## TiH(NH2)(ads) → TiH(ads) + NH2(ads) on mixed-terminated (N/Ti) TiN(100)
rev-vdW-DF2 results
Ti–N distance in the transition state, breaking bond: 3.33 angstrom
magnitude of the imaginary vibrational wavenumber at the saddle point, slab kept rigid: 94 cm^-1
Q_ads^TS (Bader, net): -0.33 e
zero-point energy correction to the forward activation energy: -0.01 eV